{"formula": "4H-carborundum", "case": "Mg_Si-As_Si associate, 4H polytype, charge +1, spin 1, on the hexagonal site of Si and the quasi-cubic site of Si, about Cs symmetry, nucleus: As with 4 C at 1.87 to 1.94 Å, part of the defect, 5.0 Å from the atom with the most spin", "xc": "HSE06", "remark": "the isotropic part lacks core polarization; in a test radical the isotropic part was over 25% off the all-electron value", "⁷⁵As A-tensor principal value closest to zero [MHz]": -0.07, "arsenic-75 hyperfine tensor eigenvalue with the middle absolute value [MHz]": -0.17, "⁷⁵As A-tensor principal value A3 (ordered by increasing magnitude) [MHz]": 1.73}
{"formula": "zinc-blende gallium(III) arsenide", "sg": "F-43m, cubic", "case": "Ga_As-Ga_As associate, charge +1, spin 1/2, about Cs symmetry, nucleus: As with 4 Ga at 2.45 to 2.47 Å, 3.39 Å from the atom with the most spin, mean of 2 alike", "xc": "HSE06", "remark": "the ground state is unsure; the isotropic part lacks core polarization; in a test radical the isotropic part was over 25% off the all-electron value", "⁷⁵As A-tensor principal value closest to zero [MHz]": 23.3, "arsenic-75 hyperfine tensor eigenvalue with the middle absolute value [MHz]": 25.7, "⁷⁵As A-tensor principal value A3 (ordered by increasing magnitude) [MHz]": 93.0}